Simulation summary

With BEEF-vdW, we obtain for HfSn2PtS8 (C2/m, no. 12) (remark: doubtful) a directional harmonic mean hole mass ⟨1/mh*⟩⁻¹ of 1.108 mₑ.
Calculations on ordered Ga0.8Al0.2Sb (Imm2, no. 44) with SCAN (remark: doubtful: the gap is so narrow that the bands may be inverted) yield a directional harmonic mean hole mass ⟨1/mh*⟩⁻¹ of 0.047 mₑ.
Calculations on NaCaHgSb (F-43m) with PBEsol+D3 yield a directional harmonic mean hole mass ⟨1/mh*⟩⁻¹ of 0.121 mₑ.
Calculations on ordered Cs0.5Na0.5H (R3m, no. 160) with PBEsol+D4 yield a directional harmonic mean hole mass ⟨1/mh*⟩⁻¹ of 0.767 mₑ, an isotropic shear modulus μ (Hill approximation) of 8.03 GPa, a Hill Young's modulus EH of 20.34 GPa, a second-order elastic constant C11 of 25.95 GPa and a second-order elastic constant C12 of 10.51 GPa.
Calculations on ordered Si0.1Ge0.9 (Cm, no. 8) with r²SCAN+rVV10 yield a directional harmonic mean hole mass ⟨1/mh*⟩⁻¹ of 0.083 mₑ.
With r2SCAN meta-GGA, we obtain for MgY2HfO6 (R3, no. 146) (remark: doubtful: two programs disagree under PBEsol) a directional harmonic mean hole mass ⟨1/mh*⟩⁻¹ of 1.585 mₑ.
Calculations on Mg2Hg2Se3Te (P3m1, no. 156) with r2SCAN meta-GGA yield a directional harmonic mean hole mass ⟨1/mh*⟩⁻¹ of 0.160 mₑ.
Calculations on ordered Bi2Se0.5Te2.5 (C2/m, no. 12) with r²SCAN+D4 yield a directional harmonic mean hole mass ⟨1/mh*⟩⁻¹ of 0.210 mₑ.